First-principles data

Formula, Space group, Functional, ΔHf [eV per atom]
monoclinic Ba₂SrCaSe₄, P2/m, PET-MAD-S 1.6 (machine-learned potential), -2.4